crystal & functional & remark & result \\
\hline
rhombohedral RbIO$_3$(11$\bar{2}$0)/trigonal CaMg$_2$N$_2$(0001) & r²SCAN+rVV10 & - & separation work 0.770 J m⁻²; shortest nearest-neighbor distance across the interface 1.93 angstrom; dipole-induced potential shift at the interface 0.397 eV \\
cubic Mg$_2$Ge(110)/cubic InAs(110) & r²SCAN+rVV10 & - & separation work 1.57 J m⁻²; shortest nearest-neighbor distance across the interface 2.65 angstrom; dipole-induced potential shift at the interface -0.345 eV \\
tetragonal AlInAs$_2$(100) [zincblende (110)]/rhombohedral BaGeF$_6$(11$\bar{2}$0) & r²SCAN+rVV10 & - & separation work 0.203 J m⁻²; shortest nearest-neighbor distance across the interface 2.71 angstrom; dipole-induced potential shift at the interface 0.173 eV \\
I-42d AgInS2(110) on F-43m InSb(110) & r²SCAN+rVV10 & - & separation work 0.568 J m⁻²; shortest nearest-neighbor distance across the interface 2.54 angstrom; dipole-induced potential shift at the interface 0.537 eV \\
tetragonal Sr$_2$ZnN$_2$(001)/cubic CaS(100) & r²SCAN+rVV10 & - & separation work 1.45 J m⁻²; shortest nearest-neighbor distance across the interface 2.56 angstrom; dipole-induced potential shift at the interface -2.49 eV \\
Pnma LaRhO3(110) on P42/mnm SnO2(101), fit 2 & r²SCAN+rVV10 & - & separation work 1.86 J m⁻²; shortest nearest-neighbor distance across the interface 2.11 angstrom; dipole-induced potential shift at the interface -2.01 eV \\
cubic Fe$_3$Al(100)/cubic CoO(100) & r²SCAN+rVV10 & this method failed a lab check: work of separation & separation work 3.56 J m⁻² \\
Fm-3m VN(100) on P-3m1 MgAl2C2(0001) & r²SCAN+rVV10 & this method failed a lab check: work of separation & separation work 1.58 J m⁻² \\
cubic CuAu$_3$(111)/monoclinic SnNb$_2$O$_6$(100) & r²SCAN+rVV10 & this method failed a lab check: work of separation & separation work 0.700 J m⁻² \\
orthorhombic Ti$_9$Se$_2$(100)/monoclinic HfS$_3$(001) & r²SCAN+rVV10 & this method failed a lab check: work of separation & separation work 3.84 J m⁻² \\
P42/mnm GeO2(100) on I41/amd Mg2NF(001) & r²SCAN+rVV10 & - & separation work 1.12 J m⁻²; shortest nearest-neighbor distance across the interface 1.88 angstrom; dipole-induced potential shift at the interface 2.56 eV \\
tetragonal Ti$_5$Si$_4$(001)/hexagonal Nb$_3$Se$_4$(10$\bar{1}$0) & r²SCAN+rVV10 & - & separation work 1.86 J m⁻²; shortest nearest-neighbor distance across the interface 2.49 angstrom; Φ(Ti$_5$Si$_4$) − Φ(Nb$_3$Se$_4$) 0.0257 eV \\
tetragonal V$_5$Si$_3$(100)/cubic TiW(100) [bcc (100)] & r²SCAN+rVV10 & - & separation work 5.59 J m⁻²; shortest nearest-neighbor distance across the interface 2.56 angstrom; Φ(V$_5$Si$_3$) − Φ(TiW) 0.0204 eV \\
trigonal BaMg$_2$Sb$_2$(0001)/cubic Cs$_2$ZrCl$_6$(111) & r²SCAN+rVV10 & - & separation work 0.251 J m⁻²; shortest nearest-neighbor distance across the interface 2.76 angstrom; dipole-induced potential shift at the interface 0.945 eV \\
YVO$_4$(100) with an In(101) overlayer & r²SCAN+rVV10 & this method failed a lab check: a work of adhesion's change between two substrates & ideal work of separation (W$_{sep}$) 0.480 J m⁻²; W$_{adh}$ (upper limit 2 × metal surface energy) 0.481 J m⁻²; wetting angle 94.0 degrees \\
C2/m CuAl(001) on Fm-3m Au(100) & r²SCAN+rVV10 & - & separation work 3.23 J m⁻²; shortest nearest-neighbor distance across the interface 2.53 angstrom; Φ(CuAl) − Φ(Au) -1.15 eV \\